DFT results

According to r2SCAN+rVV10, Cs2Ag2F5 in P4/mmm has a mass density of 5.56 g/cm3, a decomposition energy ΔE_d (compound minus competing phases) of 30 meV per atom, a cohesive energy E_c of 3.45 eV atom⁻¹ and a density of states at the Fermi energy of 0.20 per eV per atom.

According to r2SCAN, tetragonal F6 Na2 Nb1 in #136 (remark: the magnetic order is undecided) has a magnetization M of 0.11 μB per atom.